intermediate of the gas-phase silylation Pt(acac)2 + SiH2Cl2 → Pt(SiHCl2)(acac) + Hacac, singlet, whose only reacting bonds are the old Pt-O and the new Pt-Si; Hacac: acetylacetone (enol), acac: acetylacetonate by ωB97X-D3(BJ) → distance between the Pt and O atoms whose bond is broken in the reaction 1.99 angstrom, Mayer bond index of the Pt-O bond that the reaction cleaves 0.95, distance between the H and Si atoms whose bond is broken in the reaction 2.54 angstrom, Mayer bond index of the H-Si bond that the reaction cleaves 0.09, Pt–Si distance (bond formed in the reaction) 2.27 angstrom, Mayer bond order of the Pt–Si bond formed in the reaction 0.97